Simulation summary

When Y$_3$Al$_2$InN$_6$ in C2/m, no. 12 is calculated with r²SCAN, the average nearest-neighbor distance at the 6-coordinate Al site is 2.275 angstrom.

We ran GGA-PBEsol on Sc2AlN3 in C2/m and found that its average nearest-neighbor distance at the 6-coordinate Al site is 2.124 angstrom.

We ran r²SCAN on AlNbO$_4$ in P2/c, no. 13 and found that its average nearest-neighbor distance at the 6-coordinate Al site is 1.913 angstrom.

When BiAlS$_3$ in P2$_1$/m, no. 11 is calculated with r²SCAN, the average nearest-neighbor distance at the 6-coordinate Al site is 2.437 angstrom.

We ran r²SCAN on K2AcAlSe4 in P2/m and found that its average nearest-neighbor distance at the 6-coordinate Al site is 2.729 angstrom.

We ran r2SCAN+rVV10 on YAlI4 in C2/m and found that its average nearest-neighbor distance at the 6-coordinate Al site is 3.229 angstrom.

When SrAl$_2$O$_4$ in P2$_1$/m, no. 11 is calculated with GGA-PBEsol, the average nearest-neighbor distance at the 6-coordinate Al site is 1.927 angstrom.